DFT results

Compound	Space group	System	Theory	Calculated widest gap in the density of states around E_F [eV]	Calculated energy gap between occupied and unoccupied states [eV]
In5Al3As8	P222	neutral Al-on-In antisite defect (Al_In) (site 4 of 4), 32-site supercell	WC	0.384	0.384